First-principles data

MACE-MPA-0 (machine-learned potential) run on MoWSi4 (P4/nmm, no. 129) (remark: without LO-TO splitting) finished: highest-frequency Γ mode without LO–TO splitting = 402 1/cm
MACE-MPA-0 (machine-learned potential) run on RbKP6 (I422, no. 97) (remark: without LO-TO splitting) finished: highest-frequency Γ mode without LO–TO splitting = 681 1/cm
r²SCAN run on Ni2AuAl (P4/mmm, no. 123) (remark: without LO-TO splitting) finished: highest-frequency Γ mode without LO–TO splitting = 320 1/cm
GGA-PBEsol run on CoPt5 (P4/mmm, no. 123) (remark: without LO-TO splitting) finished: highest-frequency Γ mode without LO–TO splitting = 248 1/cm
MACE-MPA-0 (machine-learned potential) run on Pd2P (Cmc2_1, no. 36) (remark: without LO-TO splitting) finished: highest-frequency Γ mode without LO–TO splitting = 352 1/cm
rVV10 run on C16H20S2 (P-1, no. 2) (remark: doubtful: the cell isn't fully relaxed; without LO-TO splitting) finished: highest-frequency Γ mode without LO–TO splitting = 3126 1/cm
HSE06 run on LiLaSe2 (R-3m) (remark: without LO-TO splitting) finished: highest-frequency Γ mode without LO–TO splitting = 237 1/cm
MACE-MPA-0 (machine-learned potential) run on CsYCdCl6 (P312, no. 149) (remark: without LO-TO splitting) finished: highest-frequency Γ mode without LO–TO splitting = 245 1/cm
rVV10 run on Mn3FePd4 (P4/mmm, no. 123) (remark: not the ground state; without LO-TO splitting) finished: highest-frequency Γ mode without LO–TO splitting = 227 1/cm
PET-OMAD-S (machine-learned potential) run on Pd4Al3Ga3 (Pc, no. 7) (remark: without LO-TO splitting) finished: highest-frequency Γ mode without LO–TO splitting = 328 1/cm
SevenNet-0 (machine-learned potential) run on NbNiMo4 (Cmmm, no. 65) (remark: without LO-TO splitting) finished: highest-frequency Γ mode without LO–TO splitting = 214 1/cm
MACE-MPA-0 (machine-learned potential) run on MgCdZn4O6 (Cm) (remark: without LO-TO splitting) finished: highest-frequency Γ mode without LO–TO splitting = 511 1/cm
GGA-PBEsol run on Bi2AsTe (R-3m, no. 166) (remark: without LO-TO splitting) finished: highest-frequency Γ mode without LO–TO splitting = 138 1/cm
MACE-MPA-0 (machine-learned potential) run on Co2PtIr2Al3 (Pmm2, no. 25) (remark: without LO-TO splitting) finished: highest-frequency Γ mode without LO–TO splitting = 350 1/cm
PET-OMat-S (machine-learned potential) run on Co3Cu2AgIn2 (R3m, no. 160) (remark: without LO-TO splitting) finished: highest-frequency Γ mode without LO–TO splitting = 218 1/cm
vdW-DF2 run on HgZnSTe (R3m, no. 160) (remark: without LO-TO splitting) finished: highest-frequency Γ mode without LO–TO splitting = 249 1/cm
GGA-PBEsol run on RbYS2 (R-3m, no. 166), applied [11-20]–[0001] shear of +2.4% (remark: without LO-TO splitting) finished: highest-frequency Γ mode without LO–TO splitting = 269 1/cm
PET-MAD-S 1.6 (machine-learned potential) run on Zr6CuP2 (P-62m, no. 189) (remark: without LO-TO splitting) finished: highest-frequency Γ mode without LO–TO splitting = 299 1/cm
MACE-MPA-0 (machine-learned potential) run on Mn2Fe3Zn3 (Pmmm, no. 47) (remark: without LO-TO splitting) finished: highest-frequency Γ mode without LO–TO splitting = 242 1/cm
PET-OMAD-S (machine-learned potential) run on PtPdCdIn (Pmmm, no. 47) (remark: without LO-TO splitting) finished: highest-frequency Γ mode without LO–TO splitting = 182 1/cm
Stillinger-Weber (force field) run on Cd4Hg6TeS3Se6 (Pm) (remark: without LO-TO splitting) finished: highest-frequency Γ mode without LO–TO splitting = 352 1/cm
SevenNet-l3i5 (machine-learned potential) run on HgCu8 (I4/mmm, no. 139) (remark: without LO-TO splitting) finished: highest-frequency Γ mode without LO–TO splitting = 218 1/cm
SevenNet-0 (machine-learned potential) run on Sr3Zn2Sn2 (Immm, no. 71) (remark: without LO-TO splitting) finished: highest-frequency Γ mode without LO–TO splitting = 150 1/cm
r²SCAN run on Nb7Sn (I4/mmm, no. 139) (remark: without LO-TO splitting) finished: highest-frequency Γ mode without LO–TO splitting = 226 1/cm
SevenNet-l3i5 (machine-learned potential) run on CsSrCaO6Br (R3, no. 146) (remark: without LO-TO splitting) finished: highest-frequency Γ mode without LO–TO splitting = 576 1/cm
PET-OMat-S (machine-learned potential) run on Ti4MnSe8 (R-3m, no. 166) (remark: without LO-TO splitting) finished: highest-frequency Γ mode without LO–TO splitting = 301 1/cm
MACE-MPA-0 (machine-learned potential) run on Hf5RhCo4 (P4/mmm, no. 123) (remark: without LO-TO splitting) finished: highest-frequency Γ mode without LO–TO splitting = 152 1/cm
SevenNet-l3i5 (machine-learned potential) run on Rb2WBr2I4 (I4/mmm, no. 139) (remark: without LO-TO splitting) finished: highest-frequency Γ mode without LO–TO splitting = 208 1/cm
PET-OMat-S+D3(BJ) (machine-learned potential) run on P4SO6 (P2_1/c, no. 14), under an applied pressure of 2 GPa (remark: without LO-TO splitting) finished: highest-frequency Γ mode without LO–TO splitting = 919 1/cm
rVV10 run on C3H3IN2O3 (P2_1/m, no. 11), under an applied pressure of 3 GPa (remark: without LO-TO splitting) finished: highest-frequency Γ mode without LO–TO splitting = 3140 1/cm
MACE-MPA-0 (machine-learned potential) run on TiPtCo2Si4 (Pm) (remark: without LO-TO splitting) finished: highest-frequency Γ mode without LO–TO splitting = 361 1/cm
SevenNet-l3i5 (machine-learned potential) run on Tl2LiAlH6 (Fm-3m, no. 225) (remark: without LO-TO splitting) finished: highest-frequency Γ mode without LO–TO splitting = 1526 1/cm